Calculated properties

We ran DFT-PBEsol on Ge replacing N in a sheet of BN (1 in 16) and found that its a-axis length is 2.511 Å, its z_max − z_min of the atomic positions is 1.909 Å, its mean distance between the dopant and its 3 nearest neighbours is 2.002 Å and its ΔA_atom/A_atom is 0.592 %.

We ran DFT-PBEsol on Sr5CaSnGeO2 (space group Amm2) and found that its incompressibility is 51 GPa.

We ran MS2 on tetragonal TiNbO4 (space group I-4m2, tetragonal) and found that its maximum local spin moment is 0.510 μ_B.

When clinopyroxene MgGeO3(001) (5.1 Å film) is calculated with PBE+D3(BJ) (remark: doubtful: the cells may differ in a second way, such as a distortion that only some of them made, so their differences needn't come from the stated change), the ionisation energy is 6.16 eV.

We ran SevenNet-0 (machine-learned potential) on double perovskite MgLa2TiO6(010) (11.1 Å film) and found that its specific surface energy is 0.96 J m-2.

When monoclinic NiAl5 (space group P2/m, monoclinic) is calculated with PET-OMat-S (machine-learned potential) (remark: without LO-TO splitting), the top zone-centre optical mode is 378 1/cm.

We ran vdW-DF-C09 on the (001) surface of orthorhombic-I HfO2 (space group Pbca) (10.1 Å film) and found that its ionisation energy is 7.19 eV.

We ran GFN1-xTB (tight binding) on R8 Ge (space group R-3) and found that its density of states N(E) averaged over approximately EF ± 0.4 eV is 0.137 states/eV per atom.